r2SCAN+rVV10 predicts that an O atom (in C9H17N2O3Zr; bonded to 2 O) of the adsorbed product of the step O-Zr(C5H5)(NMe2)2* + O3 → O-Zr(C5H5)(NMe2)(NMeCH2-OOOH)* (earlier: ZrCp(NMe2)3 binds at O-H and loses NMe2 as HNMe2) on monoclinic ZrO2(-111) hydroxylated to 4.5 bridged OH groups/nm² (coverage 0.75 per nm²) (remark: the product may have lower forms) has a shortest bond length O-O of 1.40 Å, a longest bond length O-O of 1.49 Å and a height above the adsorbate-free surface's top heavy atom of 1.6 Å.